Computed values

Task: estimate the r²SCAN+D3(BJ) result for the (100) facet of monoclinic ordered Cd0.8Hg0.2O in C2/m (film 14.4 angstroms in thickness) (remark: doubtful: the gap is so narrow that the bands may be crossed or inverted).
Answer: calculated smallest direct gap 0.074 eV